Crystal	Space group	Case	Method	Remark	Surface energy [J/m²]
Ag1 Mg1 Sr6(1 0 0) slab	I4/mmm	14.3 Å film	PBEsol	-	0.4
tetragonal zircon BiVO4	I41/amd	(100) surface, 7.3 Å film	PBEsol	-	0.3
PtPd6Au2	C2/m	(100) surface, 8.3 Å film	r2SCAN	-	1.6
Ga3AlP3Sb	R3m	(11-20) surface, 7.9 Å film	PBEsol	-	0.7
Co2 Ga1 Ge1(1 1 0) slab	Fm$\bar{3}$m	6.1 Å film	HSE12s	doubtful: it includes the strain energy of another functional's geometry	0.1
Fe5 Ir1(0 1 0) slab	Cmmm	4.3 Å film	HSE06	doubtful: it includes the strain energy of another functional's geometry	2.1
Cl6 Rb1 V1(0 1 0) slab	C2/m	13.8 Å film	HSE06	doubtful: it includes the strain energy of another functional's geometry	0.0
Ni2 Sb1 Sn1(1 0 0) slab	Pbcm	7.9 Å film	r2SCAN+rVV10	doubtful: it includes the strain energy of another functional's geometry	1.6
N2 W1 Y1(0 0 1) slab	Pnma	15.6 Å film	r2SCAN+D3(BJ)-ATM	doubtful: it includes the strain energy of another functional's geometry	2.6
Bi1 Ca2 La1 O6(11$\bar{2}$0) slab	R$\bar{3}$	9.0 Å film	MACE-MPA-0 (machine-learned potential)	-	0.9
Au2 Ba1 P4(1 0 0) slab	Fddd	6.5 Å film	r2SCAN	doubtful: it includes the strain energy of another functional's geometry	1.0
Rh5 Sc4 Zr1(1 1 0) slab	P4/mmm	4.5 Å film	PET-OMat-S (machine-learned potential)	-	1.4
Ba2 Bi2 Mg1(1 0 0) slab	Cmc2$_1$	5.0 Å film	r2SCAN+D4+SOC	doubtful: it includes the strain energy of another functional's geometry	0.6
Pd2 Sb1 Sr1(1 0 0) slab	Pnma	11.6 Å film	MS-PBEl	doubtful: it includes the strain energy of another functional's geometry	0.9
Ag3 In1 Mg2(11$\bar{2}$0) slab	P$\bar{3}$m1	4.7 Å film	HSE06	doubtful: it includes the strain energy of another functional's geometry	0.8
C1 Ge2 Si7(11$\bar{2}$0) slab	R3m	3.7 Å film	HSE06	doubtful: it includes the strain energy of another functional's geometry	0.9